Computed values

Compound, Symmetry, Case, Theory, Remark, Result
MgZrO3 (magnesium zirconate), R-3, -, DFT (r2SCAN), -, electron self-trapping energy 0.72 eV; separation between the self-trapped electron level and the bottom of the conduction band 1.99 eV; self-trapping energy of a metal- or metalloid-centered electron polaron 0.72 eV
MoB (molybdenum monoboride), I4_1/amd, -, DFT (r2SCAN), -, elongation ratio of the Wulff shape 1.03; equilibrium morphology flatness 1; Wulff-averaged surface energy 2.88 J/m^2; formation energy of a 5 nm nanoparticle -0.286 eV/atom; Wadell sphericity of the Wulff polyhedron 0.93
Sc2GaGe, Amm2, -, DFT (r2SCAN), -, net spin moment 0.00 μ_B/atom
Mg7WO8(O2)4, P1, -, DFT (r2SCAN), -, calculated bandgap 1.62 eV
W2O5 (ditungsten pentoxide), P2/m, -, DFT (r2SCAN), -, mass per unit volume 8.23 g/cm³; E_compound − E_competing phases 19 meV atom⁻¹; cohesive energy per atom 6.53 eV/atom; DOS at the Fermi level 0.18 per eV per atom
1T-Li2NiO2, -, (0001) surface, r²SCAN+U, -, E_vac − E_VBM 3.29 eV
Hg7Cd8OsTe8Se8, P1, -, r²SCAN+rVV10, -, mass per unit volume 6.95 g/cm³; E_compound − E_competing phases 130 meV atom⁻¹; cohesive energy per atom 2.38 eV/atom
Sc2Co2Al, Immm, (013) surface, DFT (r2SCAN), -, surface energy γ 1.63 J/m^2
Sb2AsTe2, C2/m, -, r²SCAN+D4, -, K_0 26 GPa
Ba2MgAl7, C222, (101) surface, r²SCAN+rVV10, -, surface energy γ 0.94 J/m^2
La4PtSe3, R-3m, elements: metals, r²SCAN+rVV10, -, ΔE for the lowest-energy site swap of two unlike atoms 6.10 eV
CuZn8Al15O32, R-3m, -, r²SCANh, -, calculated bandgap 2.68 eV
Sr8As5I, I-4, -, DFT (r2SCAN), -, electronic dielectric permittivity ε_el (r2SCAN meta-GGA) 7.49
Cd4GeSe6, Cc, "neutral selenium monovacancy (VSe), Se-rich", r²SCAN+rVV10, -, energy of formation 1.48 eV
Rh6AgGa5, Cmmm, -, DFT (r2SCAN), -, formation energy from the elements -0.61 eV/atom
Sr7Al12TaO24Se2, P1, -, hybrid DFT (HSE06), -, calculated bandgap 2.06 eV
PdIn24As7Se48, P1, -, r²SCAN+rVV10, -, K_0 28 GPa
Zr4TaGe4, P4_1, -, DFT (r2SCAN), -, modulus of rigidity (G) 91 GPa; Young's modulus 225 GPa
layered LiRhO2, -, (0001) surface, r²SCAN+rVV10, -, depth of the conduction band minimum below the vacuum level in semilocal DFT 0.91 eV; ionisation energy I at the semilocal level 2.76 eV
HfTaN2, Pbcm, dilute solid solution of sulfur, DFT (r2SCAN), -, heat of solution of sulfur on the nitrogen sublattice 0.87 eV; enthalpy of solution of S substituting for N at the solubility limit 3.18 eV; volume change per S atom substituting for N 10.4 Å3
C14 Laves phase TiFe2, P63/mmc, -, DFT (r2SCAN), -, modulus of rigidity (G) 87 GPa; Young's modulus 218 GPa
K3SbS3, P213, -, DFT (r2SCAN), -, net spin moment 0.00 μ_B/atom
NbIn15As16, I-43m, -, r²SCAN+rVV10, the magnetic order is undecided, "largest atom-resolved magnetic moment 1.11 Bohr magnetons; volume magnetization μ_0M 0.03 T; lowest energy among non-FM spin configurations, referenced to FM 0.0 meV per magnetic atom"
CaInSb, Cmcm, -, r²SCAN+rVV10, -, mass per unit volume 4.99 g/cm³; E_compound − E_competing phases -11 meV atom⁻¹; cohesive energy per atom 3.34 eV/atom; DOS at the Fermi level 0.06 per eV per atom
Cu2ZnSiTe3S, P1, -, DFT (r2SCAN), -, mass per unit volume 5.46 g/cm³; E_compound − E_competing phases 45 meV atom⁻¹; cohesive energy per atom 3.27 eV/atom
CdIn2S4, Fd-3m, -, G0W0 from r²SCAN (with r²SCAN's spin-orbit coupling added), -, "calculated direct bandgap E_g,dir (G0W0 with SOC) 2.56 eV; calculated minimum direct gap minus fundamental gap from G0W0 with spin-orbit coupling 0.14 eV"
MgGa2GeN4, I-42m, aluminum interstitial (Al_i), DFT (r2SCAN), -, change in total magnetic moment of the cell on adding one Al atom 1 Bohr magnetons
PrPdSb2, P4/nmm, (101) surface, DFT (r2SCAN), -, WF 4.50 eV
Zr4PSe5, C2/m, -, r²SCAN+rVV10, -, formation energy from the elements -1.51 eV/atom
GdMoO5, P21/c, -, DFT (r2SCAN), -, mass per unit volume 5.32 g/cm³; E_compound − E_competing phases 53 meV atom⁻¹; cohesive energy per atom 6.01 eV/atom
ThRhAl, P-62m, -, DFT (r2SCAN), -, mass per unit volume 9.75 g/cm³; E_compound − E_competing phases -63 meV atom⁻¹; cohesive energy per atom 5.93 eV/atom; DOS at the Fermi level 0.55 per eV per atom
Mg3RuO6, R-3, "double counting: following, kelvin: 600", "r²SCAN+DMFT at 600 K, paramagnetic", -, "charge gap of the paramagnetic DMFT solution 0.0 eV; largest long-time local moment (z component, paramagnetic DMFT) 2.00 Bohr magnetons; largest unscreened (instantaneous) local moment along one axis within DMFT 2.43 Bohr magnetons"